## orthorhombic cadmium orthostannate, Si(Cd), substituted fraction x = 1/8
r²SCAN results
substitutional energy: 0.29 eV

## CuSiO3 (copper metasilicate) (space group Pmma), Pt(Cu), substituted fraction x = 1/6
HSE results
remark: not the ground state; doubtful: it includes the strain energy of another functional's geometry
substitutional energy: 1.45 eV

## Ta3Al2C (space group P4_132), Sn(Al), substituted fraction x = 1/8
BLYP results
remark: doubtful: it includes the strain energy of another functional's geometry
substitutional energy: 1.74 eV

## Sc3Zr5N8 (space group R-3m), O(N) (next to 3 Sc and 3 Zr), substituted fraction x = 1/16
r2SCAN+rVV10 results
substitutional energy: -1.77 eV

## Ir2NiCu2Al3 (space group Cmm2), Pd substituting for Ni, 1 in 4
r²SCAN results
substitutional energy: -0.21 eV

## SrIrCoSi2 (space group I-4m2), Rh substituting for Co, 1 in 5
MACE-MPA-0 (machine-learned potential) results
substitutional energy: -1.05 eV

## GeCu2O4 (space group C2/c), Ag(Cu), substituted fraction x = 1/8
r2SCAN+rVV10 results
remark: doubtful: it includes the strain energy of another functional's geometry
substitutional energy: 1.75 eV

## Ni2AgTe3 (space group P-3m1), I(Te), substituted fraction x = 1/18
r²SCAN results
substitutional energy: 0.07 eV